(111) face of bare copper, ordered monolayer of the sulfonic acid C12H26O3S (R-SO3H → RSO3* + ½ H2, R = dodecyl), 5.21 molecules per square nanometre, with 2 in the computational cell by BEEF-vdW on rev-vdW-DF2 geometries (remark: not checked against measurements) → ΔE_rxn per molecule (vs uncoated surface + gas, negative if favourable) -1.13 eV, φ (uncoated substrate) 4.99 eV
bare W(110), ordered monolayer of the amine C8H19N (R-NH2 → RNH2*, R = octyl), 3.54 molecules per nm², 1 per cell by optB88-vdW on rev-vdW-DF2 geometries (remark: not checked against measurements) → ΔE_rxn per molecule (vs uncoated surface + gas, negative if favourable) -2.06 eV
(0001) face of bare ruthenium, ordered monolayer of the thiol C4H10S (R-SH → RS* + ½ H2, R = butyl), 5.29 molecules per square nanometre, with 1 in the computational cell by optB88-vdW on rev-vdW-DF2 geometries (remark: not checked against measurements) → ΔE_rxn per molecule (vs uncoated surface + gas, negative if favourable) -2.41 eV
bare Cu2O(111), ordered monolayer of the thiol C4H10S (R-SH → RS* + H*, R = butyl, H* on a surface anion), 3.23 molecules per nm², 1 per cell by rev-vdW-DF2 (remark: not checked against measurements; a non-stoichiometric surface may be more stable; includes a rearrangement of the surface) → ΔE_rxn per molecule (vs uncoated surface + gas, negative if favourable) -1.98 eV, monolayer formation energy per unit area from the uncoated surface and the gas (negative if favourable) -6.4 eV/nm²
bare (0001) surface of α-Al2O3, ordered monolayer of the alcohol C12H26O (R-OH → RO* + H*, R = dodecyl, H* on a surface anion), 5.11 molecules per square nanometre, with 1 in the computational cell by optB88-vdW on rev-vdW-DF2 geometries (remark: not checked against measurements) → ΔE_rxn per molecule (vs uncoated surface + gas, negative if favourable) -3.03 eV
(110) face of bare molybdenum, ordered monolayer of the carboxylic acid C13H10O2 (R-COOH → RCOO* + ½ H2, R = biphenyl-4-yl), 4.77 molecules per square nanometre, with 2 in the computational cell by rev-vdW-DF2 (remark: not checked against measurements) → ΔE_rxn per molecule (vs uncoated surface + gas, negative if favourable) -2.79 eV, monolayer formation energy per unit area from the uncoated surface and the gas (negative if favourable) -13.3 eV/nm², φ (uncoated substrate) 4.83 eV
bare Rh(111), ordered monolayer of the thiol C4H10S (R-SH → RS* + ½ H2, R = butyl), 4.02 molecules per nm², 1 per cell by r²SCAN+rVV10 on rev-vdW-DF2 geometries (remark: not checked against measurements) → ΔE_rxn per molecule (vs uncoated surface + gas, negative if favourable) -2.44 eV, φ (uncoated substrate) 5.24 eV
H-passivated Si(111) surface with one H per top-layer Si, ordered monolayer of the alkene C14H12 (Si-H* + R-CH=CH2 → Si-CH2CH2R*, R = biphenyl-4-yl), 3.91 molecules per square nanometre, with 2 in the computational cell by rev-vdW-DF2 (remark: not checked against measurements) → ΔE_rxn per molecule (vs uncoated surface + gas, negative if favourable) -2.04 eV, monolayer formation energy per unit area from the uncoated surface and the gas (negative if favourable) -8.0 eV/nm²
adsorbate-free monoclinic ZrO2(-111) surface, ordered monolayer of the phosphonic acid C2H7O3P (R-PO(OH)2 → RPO3H* + H*, R = ethyl, H* on a surface anion), 4.51 molecules per square nanometre, with 2 in the computational cell by rev-vdW-DF2 (remark: not checked against measurements; a proton has passed between the heads, so the equation gives their average form) → ΔE_rxn per molecule (vs uncoated surface + gas, negative if favourable) -2.74 eV, monolayer formation energy per unit area from the uncoated surface and the gas (negative if favourable) -12.4 eV/nm²
pristine TiN(100), ordered monolayer of the thiol C8H18S (R-SH → RS* + ½ H2, R = octyl), 3.2 molecules per square nanometre, with 2 in the computational cell by rev-vdW-DF2 (remark: not checked against measurements) → ΔE_rxn per molecule (vs uncoated surface + gas, negative if favourable) -1.69 eV, monolayer formation energy per unit area from the uncoated surface and the gas (negative if favourable) -5.4 eV/nm², φ (uncoated substrate) 3.19 eV
clean TiO2 anatase (101), ordered monolayer of the carboxylic acid C13H26O2 (R-COOH → RCOO* + H*, R = dodecyl, H* on a surface anion), 2.58 molecules per square nanometre, with 1 in the computational cell by rev-vdW-DF2 (remark: not checked against measurements) → ΔE_rxn per molecule (vs uncoated surface + gas, negative if favourable) -2.15 eV, monolayer formation energy per unit area from the uncoated surface and the gas (negative if favourable) -5.6 eV/nm²
(111) face of bare gold, ordered monolayer of the phosphonic acid C8H19O3P (R-PO(OH)2 → RPO3H* + ½ H2, R = octyl), 3.43 molecules per square nanometre, with 1 in the computational cell by rev-vdW-DF2 (remark: not checked against measurements; without the herringbone reconstruction) → ΔE_rxn per molecule (vs uncoated surface + gas, negative if favourable) -1.00 eV, monolayer formation energy per unit area from the uncoated surface and the gas (negative if favourable) -3.4 eV/nm², φ (uncoated substrate) 5.46 eV